Relaxed structures from a DFT study of ZnEt2 adsorbed on hydroxylated tetragonal SrTiO3(001), SrO-ended, with 3.3 OH that bridge two Sr and 3.3 lattice OH per nm²

They can include metastable forms and reference structures, such as a clean host or a free molecule. Learned potentials proposed many of the starting structures, and made any amorphous part.

A slab (C4H26O64Sr24Ti16Zn), relaxed in r2SCAN+rVV10 with the first 52 atoms held:
135
Lattice="11.0046 0 0 0 11.0046 0 0 0 37" pbc="T T F"
H 7.202 3.811 5.001
H 1.052 4.454 5.002
H 1.699 9.312 5
H 6.559 9.95 5.001
O 7.132 3.881 5.954
O 1.125 4.382 5.954
O 1.627 9.383 5.953
O 6.628 9.88 5.954
H 5.689 10.823 6.749
H 8.071 2.937 6.75
H 0.185 5.322 6.752
H 2.567 8.441 6.75
O 5.189 0.32 7.47
O 8.568 2.433 7.471
O 10.689 5.822 7.472
O 3.065 7.939 7.47
Sr 2.659 0.046 7.571
O 10.838 0.168 7.592
O 2.918 2.586 7.591
Sr 0.096 2.71 7.569
Sr 5.461 2.849 7.569
Sr 2.797 5.41 7.571
Sr 8.16 5.549 7.572
O 5.336 5.67 7.591
O 8.421 8.091 7.593
Sr 5.598 8.211 7.57
Sr 10.963 8.352 7.569
Sr 8.299 10.91 7.571
O 6.912 4.096 9.231
O 1.341 4.164 9.23
O 1.41 9.598 9.231
O 6.843 9.667 9.232
Ti 10.989 0.018 9.427
O 6.875 1.38 9.446
Ti 2.769 2.735 9.428
O 9.629 4.127 9.438
Ti 5.487 5.519 9.428
O 1.373 6.882 9.445
Ti 8.273 8.237 9.431
O 4.128 9.629 9.438
Ti 5.491 0.014 9.511
O 1.373 1.379 9.488
Ti 8.268 2.739 9.513
O 4.128 4.127 9.488
Ti 10.993 5.516 9.513
O 6.875 6.882 9.488
Ti 2.765 8.243 9.513
O 9.63 9.63 9.49
O 4.135 1.363 9.721
O 9.615 1.387 9.721
O 4.112 6.889 9.72
O 9.636 6.866 9.723
Sr 2.693 0.043 11.446
Sr 0.046 2.717 11.439
Sr 5.457 2.82 11.422
O 8.078 2.847 11.436
O 2.591 2.893 11.426
O 0.158 5.353 11.414
O 5.65 5.373 11.422
Sr 2.789 5.462 11.432
Sr 8.196 5.526 11.43
Sr 5.542 8.207 11.441
Sr 10.979 8.308 11.438
O 2.607 8.408 11.428
O 8.093 8.409 11.447
O 0.146 10.858 11.436
Sr 8.307 10.967 11.444
O 5.693 10.889 11.45
O 9.628 6.862 13.131
O 4.186 1.395 13.173
O 9.616 1.406 13.179
O 4.136 6.902 13.182
O 9.616 4.142 13.349
O 4.085 4.151 13.328
Ti 10.999 5.531 13.337
O 1.386 1.364 13.366
Ti 2.751 2.743 13.418
Ti 8.259 2.76 13.359
Ti 5.48 5.512 13.437
O 1.39 6.867 13.357
O 6.884 6.87 13.41
Ti 2.742 8.242 13.358
Ti 8.275 8.25 13.407
O 4.122 9.643 13.375
O 9.636 9.628 13.369
Ti 5.497 10.986 13.352
Ti 10.962 0.022 13.451
O 6.867 4.077 13.526
O 6.911 1.352 13.635
O 1.322 4.147 13.623
O 6.861 9.64 13.618
O 1.403 9.586 13.65
Sr 5.414 2.769 15.211
Sr 8.219 5.529 15.224
Sr 2.633 0.073 15.298
O 10.826 0.191 15.282
O 2.912 2.603 15.265
Sr 0.096 2.735 15.316
Sr 2.799 5.379 15.306
O 5.365 5.511 15.293
O 10.729 5.841 15.345
O 8.461 8.117 15.287
Sr 5.545 8.23 15.308
O 5.104 0.001 15.412
O 8.594 2.911 15.427
O 3.028 7.903 15.377
Sr 10.987 8.393 15.42
Sr 8.242 10.876 15.436
H 5.691 0.281 16.139
H 8.005 2.479 16.101
H 0.202 5.335 16.086
H 2.607 8.452 16.122
O 6.862 1.544 16.839
O 1.111 4.412 16.905
O 1.782 9.456 16.907
O 6.862 9.376 17.076
H 6.733 5.648 17.338
Zn 8.296 7.948 17.361
H 10.336 10.721 17.48
H 9.197 4.713 17.567
H 6.952 1.57 17.794
H 0.963 4.523 17.846
C 7.525 6.141 17.925
H 1.709 9.4 17.861
H 6.544 9.8 17.876
H 10.838 8.371 18.213
C 8.578 5.117 18.382
C 9.832 8.782 18.373
C 9.899 10.315 18.4
H 8.899 10.751 18.518
H 6.981 6.471 18.821
H 8.152 4.244 18.892
H 9.29 5.583 19.068
H 10.507 10.716 19.221
H 9.581 8.425 19.382

A slab (C4H26O64Sr24Ti16Zn), relaxed in r2SCAN+rVV10 with the first 52 atoms held:
135
Lattice="11.0046 0 0 0 11.0046 0 0 0 37" pbc="T T F"
H 7.202 3.811 5.001
H 1.052 4.454 5.002
H 1.699 9.312 5
H 6.559 9.95 5.001
O 7.132 3.881 5.954
O 1.125 4.382 5.954
O 1.627 9.383 5.953
O 6.628 9.88 5.954
H 5.689 10.823 6.749
H 8.071 2.937 6.75
H 0.185 5.322 6.752
H 2.567 8.441 6.75
O 5.189 0.32 7.47
O 8.568 2.433 7.471
O 10.689 5.822 7.472
O 3.065 7.939 7.47
Sr 2.659 0.046 7.571
O 10.838 0.168 7.592
O 2.918 2.586 7.591
Sr 0.096 2.71 7.569
Sr 5.461 2.849 7.569
Sr 2.797 5.41 7.571
Sr 8.16 5.549 7.572
O 5.336 5.67 7.591
O 8.421 8.091 7.593
Sr 5.598 8.211 7.57
Sr 10.963 8.352 7.569
Sr 8.299 10.91 7.571
O 6.912 4.096 9.231
O 1.341 4.164 9.23
O 1.41 9.598 9.231
O 6.843 9.667 9.232
Ti 10.989 0.018 9.427
O 6.875 1.38 9.446
Ti 2.769 2.735 9.428
O 9.629 4.127 9.438
Ti 5.487 5.519 9.428
O 1.373 6.882 9.445
Ti 8.273 8.237 9.431
O 4.128 9.629 9.438
Ti 5.491 0.014 9.511
O 1.373 1.379 9.488
Ti 8.268 2.739 9.513
O 4.128 4.127 9.488
Ti 10.993 5.516 9.513
O 6.875 6.882 9.488
Ti 2.765 8.243 9.513
O 9.63 9.63 9.49
O 4.135 1.363 9.721
O 9.615 1.387 9.721
O 4.112 6.889 9.72
O 9.636 6.866 9.723
Sr 2.691 0.037 11.446
Sr 0.051 2.719 11.436
Sr 5.464 2.805 11.425
O 2.596 2.893 11.43
O 8.083 2.854 11.431
O 0.165 5.367 11.412
O 5.647 5.366 11.423
Sr 2.79 5.455 11.434
Sr 8.199 5.521 11.432
Sr 5.537 8.197 11.437
Sr 10.981 8.308 11.437
O 2.603 8.402 11.426
O 0.144 10.858 11.439
O 5.692 10.885 11.449
Sr 8.308 10.977 11.446
O 8.083 8.425 11.452
O 9.635 6.893 13.142
O 4.191 1.393 13.182
O 9.639 1.428 13.174
O 4.138 6.897 13.19
O 4.088 4.147 13.338
O 9.614 4.177 13.317
Ti 10.991 5.509 13.335
O 1.398 1.359 13.368
Ti 2.767 2.724 13.426
Ti 8.257 2.746 13.364
Ti 5.489 5.473 13.432
O 1.391 6.87 13.361
O 6.886 6.866 13.394
Ti 2.731 8.217 13.354
Ti 8.274 8.245 13.401
O 4.117 9.636 13.354
O 9.616 9.651 13.383
Ti 5.483 10.954 13.352
Ti 10.965 0.025 13.455
O 6.867 4.078 13.53
O 6.94 1.361 13.606
O 1.322 4.152 13.624
O 1.395 9.585 13.651
O 6.837 9.647 13.652
Sr 8.211 5.533 15.23
Sr 2.618 0.053 15.31
O 10.827 0.208 15.288
O 2.909 2.601 15.272
Sr 0.113 2.738 15.319
Sr 5.442 2.694 15.269
Sr 2.811 5.366 15.305
O 5.386 5.522 15.299
O 10.718 5.843 15.349
Sr 5.534 8.127 15.259
O 8.419 8.118 15.288
O 5.094 0.132 15.394
O 8.627 2.945 15.391
O 3.035 7.901 15.377
Sr 10.967 8.393 15.388
Sr 8.246 10.918 15.442
H 8.056 2.518 16.11
H 0.199 5.343 16.086
H 2.599 8.426 16.128
H 5.644 10.775 16.114
O 7.044 1.678 16.905
O 1.118 4.423 16.91
O 1.749 9.415 16.902
O 6.652 9.502 16.998
Zn 8.238 8.133 17.333
H 6.737 5.856 17.375
H 10.212 10.021 17.47
H 9.232 4.971 17.624
H 1.607 9.383 17.849
H 6.441 9.903 17.844
H 7.174 1.778 17.85
H 0.987 4.532 17.853
C 7.515 6.351 17.98
C 9.681 9.311 18.124
C 8.573 5.329 18.43
H 10.482 8.682 18.54
H 8.146 4.43 18.893
H 6.955 6.658 18.874
H 8.295 10.814 18.906
H 9.252 5.779 19.159
C 9.058 10.119 19.274
H 9.789 10.721 19.828
H 8.562 9.47 20.002

A slab (C4H26O64Sr24Ti16Zn), relaxed in r2SCAN+rVV10 with the first 52 atoms held:
135
Lattice="11.0046 0 0 0 11.0046 0 0 0 37" pbc="T T F"
H 7.202 3.811 5.001
H 1.052 4.454 5.002
H 1.699 9.312 5
H 6.559 9.95 5.001
O 7.132 3.881 5.954
O 1.125 4.382 5.954
O 1.627 9.383 5.953
O 6.628 9.88 5.954
H 5.689 10.823 6.749
H 8.071 2.937 6.75
H 0.185 5.322 6.752
H 2.567 8.441 6.75
O 5.189 0.32 7.47
O 8.568 2.433 7.471
O 10.689 5.822 7.472
O 3.065 7.939 7.47
Sr 2.659 0.046 7.571
O 10.838 0.168 7.592
O 2.918 2.586 7.591
Sr 0.096 2.71 7.569
Sr 5.461 2.849 7.569
Sr 2.797 5.41 7.571
Sr 8.16 5.549 7.572
O 5.336 5.67 7.591
O 8.421 8.091 7.593
Sr 5.598 8.211 7.57
Sr 10.963 8.352 7.569
Sr 8.299 10.91 7.571
O 6.912 4.096 9.231
O 1.341 4.164 9.23
O 1.41 9.598 9.231
O 6.843 9.667 9.232
Ti 10.989 0.018 9.427
O 6.875 1.38 9.446
Ti 2.769 2.735 9.428
O 9.629 4.127 9.438
Ti 5.487 5.519 9.428
O 1.373 6.882 9.445
Ti 8.273 8.237 9.431
O 4.128 9.629 9.438
Ti 5.491 0.014 9.511
O 1.373 1.379 9.488
Ti 8.268 2.739 9.513
O 4.128 4.127 9.488
Ti 10.993 5.516 9.513
O 6.875 6.882 9.488
Ti 2.765 8.243 9.513
O 9.63 9.63 9.49
O 4.135 1.363 9.721
O 9.615 1.387 9.721
O 4.112 6.889 9.72
O 9.636 6.866 9.723
Sr 2.702 0.032 11.433
Sr 0.046 2.726 11.428
Sr 5.471 2.798 11.43
O 2.597 2.918 11.424
O 8.099 2.901 11.427
O 5.669 5.349 11.431
O 0.139 5.36 11.425
Sr 2.779 5.456 11.436
Sr 8.209 5.522 11.443
Sr 5.54 8.208 11.429
Sr 10.982 8.3 11.435
O 2.614 8.412 11.428
O 0.156 10.838 11.423
O 5.652 10.848 11.437
Sr 8.293 10.968 11.435
O 8.087 8.426 11.456
O 9.62 1.387 13.125
O 4.125 6.893 13.147
O 9.63 6.891 13.14
O 4.141 1.367 13.164
O 1.38 1.388 13.33
Ti 5.503 10.994 13.347
Ti 10.992 0.023 13.42
O 6.882 1.38 13.428
Ti 2.764 2.731 13.414
Ti 8.268 2.736 13.363
O 4.124 4.129 13.353
O 9.631 4.136 13.396
Ti 5.491 5.498 13.428
Ti 10.975 5.509 13.363
O 1.37 6.886 13.388
O 6.88 6.883 13.389
Ti 2.743 8.225 13.353
Ti 8.275 8.227 13.408
O 4.132 9.629 13.447
O 9.627 9.639 13.4
O 6.918 4.096 13.635
O 1.336 4.178 13.623
O 1.414 9.6 13.621
O 6.848 9.67 13.651
O 10.891 0.211 15.247
Sr 5.524 8.151 15.239
Sr 2.67 0.068 15.271
O 2.888 2.605 15.261
Sr 0.118 2.719 15.311
Sr 5.424 2.821 15.272
Sr 2.795 5.379 15.311
O 5.333 5.639 15.269
O 8.398 8.116 15.307
Sr 10.989 8.387 15.349
Sr 8.344 10.93 15.318
O 5.216 0.309 15.415
O 8.615 2.452 15.371
Sr 8.101 5.532 15.413
O 10.67 5.841 15.373
O 3.02 7.891 15.38
H 8.05 2.879 16.106
H 0.167 5.343 16.1
H 2.596 8.435 16.125
H 5.688 10.751 16.075
O 7.043 3.668 16.887
O 1.096 4.417 16.91
O 1.762 9.44 16.884
O 6.585 9.668 16.952
Zn 8.263 8.395 17.337
H 10.364 10.194 17.281
H 6.857 6.107 17.714
H 7.174 3.729 17.834
H 1.635 9.423 17.833
H 6.341 9.957 17.835
H 0.984 4.513 17.857
H 9.362 5.361 17.891
H 8.343 0.576 18.021
C 9.623 9.767 17.97
C 7.628 6.707 18.223
C 8.765 5.794 18.706
H 10.233 9.235 18.713
C 8.941 10.944 18.69
H 7.1 7.083 19.109
H 9.655 0.612 19.18
H 8.428 4.948 19.32
H 9.481 6.358 19.312
H 8.245 10.601 19.462

A slab (C4H26O64Sr24Ti16Zn), relaxed in r2SCAN+rVV10 with the first 52 atoms held:
135
Lattice="11.0046 0 0 0 11.0046 0 0 0 37" pbc="T T F"
H 7.202 3.811 5.001
H 1.052 4.454 5.002
H 1.699 9.312 5
H 6.559 9.95 5.001
O 7.132 3.881 5.954
O 1.125 4.382 5.954
O 1.627 9.383 5.953
O 6.628 9.88 5.954
H 5.689 10.823 6.749
H 8.071 2.937 6.75
H 0.185 5.322 6.752
H 2.567 8.441 6.75
O 5.189 0.32 7.47
O 8.568 2.433 7.471
O 10.689 5.822 7.472
O 3.065 7.939 7.47
Sr 2.659 0.046 7.571
O 10.838 0.168 7.592
O 2.918 2.586 7.591
Sr 0.096 2.71 7.569
Sr 5.461 2.849 7.569
Sr 2.797 5.41 7.571
Sr 8.16 5.549 7.572
O 5.336 5.67 7.591
O 8.421 8.091 7.593
Sr 5.598 8.211 7.57
Sr 10.963 8.352 7.569
Sr 8.299 10.91 7.571
O 6.912 4.096 9.231
O 1.341 4.164 9.23
O 1.41 9.598 9.231
O 6.843 9.667 9.232
Ti 10.989 0.018 9.427
O 6.875 1.38 9.446
Ti 2.769 2.735 9.428
O 9.629 4.127 9.438
Ti 5.487 5.519 9.428
O 1.373 6.882 9.445
Ti 8.273 8.237 9.431
O 4.128 9.629 9.438
Ti 5.491 0.014 9.511
O 1.373 1.379 9.488
Ti 8.268 2.739 9.513
O 4.128 4.127 9.488
Ti 10.993 5.516 9.513
O 6.875 6.882 9.488
Ti 2.765 8.243 9.513
O 9.63 9.63 9.49
O 4.135 1.363 9.721
O 9.615 1.387 9.721
O 4.112 6.889 9.72
O 9.636 6.866 9.723
Sr 2.692 0.043 11.447
Sr 0.046 2.715 11.44
Sr 5.459 2.819 11.421
O 8.08 2.846 11.437
O 2.59 2.894 11.428
O 0.157 5.351 11.414
O 5.648 5.37 11.422
Sr 2.79 5.461 11.432
Sr 8.197 5.524 11.428
Sr 5.543 8.207 11.439
Sr 10.98 8.311 11.438
O 2.607 8.409 11.428
O 8.093 8.413 11.444
O 0.143 10.861 11.44
O 5.692 10.889 11.45
Sr 8.31 10.969 11.445
O 9.627 6.863 13.127
O 4.184 1.395 13.169
O 9.617 1.407 13.186
O 4.136 6.899 13.182
O 4.086 4.151 13.333
Ti 0 5.533 13.336
O 1.384 1.365 13.373
Ti 2.754 2.74 13.42
Ti 8.263 2.764 13.36
O 9.614 4.143 13.351
Ti 5.483 5.51 13.435
O 1.387 6.868 13.351
O 6.884 6.868 13.398
Ti 2.746 8.244 13.357
Ti 8.275 8.245 13.401
O 4.12 9.641 13.375
O 9.634 9.629 13.374
Ti 5.502 10.988 13.351
Ti 10.961 0.024 13.459
O 6.866 4.075 13.524
O 6.912 1.35 13.632
O 1.322 4.149 13.625
O 6.858 9.64 13.614
O 1.403 9.588 13.652
Sr 5.422 2.761 15.213
Sr 8.214 5.536 15.23
Sr 2.634 0.073 15.302
O 10.819 0.191 15.293
O 2.917 2.605 15.266
Sr 0.094 2.736 15.316
Sr 2.807 5.373 15.306
O 5.385 5.515 15.297
O 10.726 5.846 15.345
O 8.445 8.109 15.278
Sr 5.538 8.226 15.295
O 5.101 0.017 15.405
O 8.59 2.924 15.43
O 3.025 7.893 15.371
Sr 10.994 8.398 15.414
Sr 8.245 10.857 15.435
H 5.696 0.265 16.137
H 8.012 2.476 16.104
H 0.203 5.339 16.082
H 2.614 8.44 16.124
O 6.883 1.532 16.843
O 1.115 4.414 16.902
O 1.81 9.446 16.902
O 6.819 9.375 17.066
H 6.819 5.735 17.414
Zn 8.329 8.021 17.355
H 9.292 4.8 17.572
H 10.288 9.91 17.559
H 6.957 1.556 17.799
H 0.97 4.525 17.843
H 1.651 9.393 17.845
H 6.5 9.796 17.867
C 7.628 6.22 17.987
C 9.838 9.104 18.161
C 8.687 5.186 18.404
H 10.689 8.469 18.451
H 8.268 4.305 18.906
H 7.104 6.54 18.898
H 9.41 5.638 19.088
H 8.44 10.428 19.197
C 9.265 9.748 19.434
H 10.002 10.331 19.998
H 8.86 8.997 20.119

A slab (H16O64Sr24Ti16), relaxed in r2SCAN+rVV10 with the first 52 atoms held:
120
Lattice="11.0046 0 0 0 11.0046 0 0 0 30" pbc="T T F"
H 7.202 3.811 5.001
H 1.052 4.454 5.002
H 1.699 9.312 5
H 6.559 9.95 5.001
O 7.132 3.881 5.954
O 1.125 4.382 5.954
O 1.627 9.383 5.953
O 6.628 9.88 5.954
H 8.071 2.937 6.75
H 2.567 8.441 6.75
H 5.689 10.823 6.749
H 0.185 5.322 6.752
O 5.189 0.32 7.47
O 8.568 2.433 7.471
O 10.689 5.822 7.472
O 3.065 7.939 7.47
Sr 2.659 0.046 7.571
O 10.838 0.168 7.592
O 2.918 2.586 7.591
Sr 0.096 2.71 7.569
Sr 5.461 2.849 7.569
Sr 2.797 5.41 7.571
Sr 8.16 5.549 7.572
O 5.336 5.67 7.591
O 8.421 8.091 7.593
Sr 5.598 8.211 7.57
Sr 10.963 8.352 7.569
Sr 8.299 10.91 7.571
O 6.912 4.096 9.231
O 1.341 4.164 9.23
O 1.41 9.598 9.231
O 6.843 9.667 9.232
Ti 10.989 0.018 9.427
O 6.875 1.38 9.446
Ti 2.769 2.735 9.428
O 9.629 4.127 9.438
Ti 5.487 5.519 9.428
O 1.373 6.882 9.445
Ti 8.273 8.237 9.431
O 4.128 9.629 9.438
Ti 5.491 0.014 9.511
O 1.373 1.379 9.488
Ti 8.268 2.739 9.513
O 4.128 4.127 9.488
Ti 10.993 5.516 9.513
O 6.875 6.882 9.488
Ti 2.765 8.243 9.513
O 9.63 9.63 9.49
O 4.135 1.363 9.721
O 9.615 1.387 9.721
O 4.112 6.889 9.72
O 9.636 6.866 9.723
Sr 2.686 0.038 11.443
Sr 0.053 2.715 11.431
Sr 5.464 2.805 11.418
O 2.596 2.897 11.434
O 8.082 2.855 11.429
O 0.183 5.373 11.416
O 5.634 5.365 11.432
Sr 2.8 5.455 11.435
Sr 8.195 5.537 11.425
Sr 5.55 8.206 11.44
Sr 10.963 8.315 11.431
O 2.592 8.385 11.433
O 8.093 8.416 11.435
O 0.143 10.86 11.441
O 5.693 10.888 11.442
Sr 8.3 10.966 11.442
O 4.199 1.409 13.154
O 9.651 1.441 13.168
O 4.146 6.901 13.215
O 9.659 6.893 13.158
O 9.612 4.186 13.301
Ti 10.991 5.5 13.322
O 4.098 9.649 13.329
O 1.404 1.342 13.383
Ti 2.762 2.716 13.435
Ti 8.251 2.735 13.355
O 4.088 4.157 13.374
Ti 5.492 5.477 13.436
O 1.405 6.86 13.413
O 6.897 6.854 13.372
Ti 2.735 8.223 13.352
Ti 8.257 8.258 13.438
O 9.605 9.657 13.376
Ti 5.453 10.961 13.36
Ti 10.948 0.028 13.465
O 6.865 4.074 13.522
O 6.953 1.358 13.604
O 1.325 4.14 13.628
O 6.819 9.639 13.646
O 1.385 9.575 13.655
Sr 8.228 5.528 15.143
Sr 2.592 0.01 15.335
O 10.797 0.199 15.298
O 2.907 2.569 15.275
Sr 0.118 2.738 15.315
Sr 5.436 2.692 15.264
Sr 2.82 5.395 15.283
O 5.449 5.543 15.326
Sr 5.586 8.131 15.302
O 8.417 8.095 15.275
Sr 10.928 8.33 15.291
O 5.079 0.164 15.358
O 8.641 2.973 15.385
O 10.708 5.798 15.371
O 3.069 7.955 15.398
Sr 8.168 10.9 15.455
H 8.075 2.556 16.114
H 0.209 5.321 16.104
H 2.546 8.421 16.122
H 5.591 10.71 16.094
O 7.054 1.763 16.915
O 1.167 4.413 16.921
O 1.56 9.33 16.928
O 6.48 9.684 16.943
H 6.377 9.999 17.842
H 7.135 1.766 17.869
H 1.092 4.5 17.872
H 1.639 9.253 17.879
